DFT results

r²SCANh predicts that Lu₂BiO₄Br [Amm2] has an atomic volume of 17.3 Å3/atom.